Computed values

r2SCAN on HSE06 geometries predicts that a cadmium substitutional (CdSi) in diamond cubic Si (No. 227) (charge 0, spin 1, about C3v symmetry, nucleus: Si with 4 Si at 2.36 Å, 5.84 Å from the atom with the most spin, mean of 6 alike) (remark: the ground state is unsure) has an integrated spin magnetization in the atom's Voronoi volume of 0.016 electrons. DD-PBE0 on HSE06 geometries gives substitutional oxygen on the carbon site (OC) in 4H-SiC (4H polytype, charge +1, spin 1/2, on the hexagonal site of C, about Cs symmetry, nucleus: Si with 4 C at 1.87 to 1.89 Å, 2.89 Å from the atom with the most spin, mean of 2 alike) an integrated spin magnetization in the atom's Voronoi volume of 0.028 electrons.